## monoclinic ZrO2(-111) hydroxylated to 4.5 bridged OH groups/nm², surface Zr atom (bonded to 7 O; 2.0 Å below the surface's top heavy atom; one of 6 alike)
PBEsol ΔSCF on r2SCAN+rVV10 geometries results
remark: its lab check passed, but had no case like this; its calibration, in a metal, may not carry over; less sure for a transition metal in a compound
Zr 3d5/2 ionization potential (IP, relative to vacuum, aligned to one experimental line): 185.92 eV